Computed values

HSE06 run on oxygen vacancy in amorphous mixed In–Hf oxide, metal ratio In:Hf = 5:1, mean over 6 sites with 3 In + 1 Hf around the O site (remark: a learned potential made the glass; not checked against measurements; the RPA puts such levels lower in energy; leaves out sites that trap nothing; some of its traps are shallow in r2SCAN, and may ionise in a larger cell) finished: (+2/0) CTL below the CBM = -0.57 eV, thermodynamic transition level ε(+2/0) measured downwards from the CBM, after any downhill hop in each charge state = -0.80 eV
RPBE//rev-vdW-DF2 run on reaction HfCpCl3* → Hf(cyclo[CCHCHCHCH])Cl3* + H* on Si-terminated HfSi(210) (axes b < c < a) (remark: this method puts whole depositions too far uphill; an adsorbate's ring lies on the surface, and has nearly left its metal) finished: ΔE_rxn (species adsorbed separately) = 0.54 eV
r2SCAN on r2SCAN+rVV10 geometries run on silylated SiO2 (α-cristobalite, (101) face) with 2.4 –OSi(CH₃)₃ and 2.4 residual OH per nm², O atom (in a molecule with no bond to the surface; bonded to C; accepting an H bond from O) of intact adsorbed butanal, coverage 0.61 per nm² (remark: one of several forms of this termination; at best metastable, as a reacted form is lower) finished: net Bader charge of the oxygen atom in the ground state = -1.17 e
rev-vdW-DF2 run on sublimation 1/2 Mg2(C9H20NSi)4(s) → MgC18H40N2Si2(g) (C9H20NSi has SMILES C[Si](C)(C)[N-]C1CCCCC1), molecular crystal, space group P-1, 1 formula unit per primitive cell (remark: this method missed its lab check on differences between like compounds) finished: zero-point contribution to ΔH_sub = -8.7 kJ/mol